Simulation summary

With HSE06 at r2SCAN's lattice, we obtain for S on Si's site next to interstitial F in diamond cubic Si (Fd-3m) (charge 0, C1 but nearly Cs symmetry) a length of the F–Si bond at the defect center in a supercell of 64 lattice sites with single-k-point sampling of 1.624 Å and a mean S–Si distance over 3 neighbors of the defect S atom in a 64-site cell with one k-point of 2.307 Å.